Simulation summary

bilayer α-In2Se3 (tetrahedral sides facing away from each other) sliding from AbBcA BaCcB to AbBcA CbAaC stacking, +2% in-plane biaxial strain, sites labeled bottom to top, uppercase for anions and lowercase for cations by DFT-LDA (remark: not checked against measurements) → shear domain-wall energy per unit length in the FK model 0.772 eV/nm, tensile domain wall energy γ_DW from the Frenkel-Kontorova model 1.370 eV/nm, domain wall width w_tensile (FK model) 5.16 nm